DFT results

Calculations on the gas-phase abstraction Al(CH₃CH(CH₃)O)(CH₃)₂ + NH₂ -> Al(CH₃CH(CH₂)O)(CH₃)₂ + NH₃ with r2SCAN-D4//ωB97X-D3(BJ) yield an enthalpy change of the reaction at 298 K of -21.6 kJ/mol. With PW6B95-D3(BJ)//ωB97X-D3(BJ), we obtain for the gas-phase conversion of Ta(N(CH₃)₂)5 to Ta(N(CH₃)₂)4(SiH₃) by Si₂H₆ with elimination of SiH₃N(CH₃)₂ (remark: not checked against measurements) an enthalpy change of the reaction at 298 K of 17.1 kJ/mol.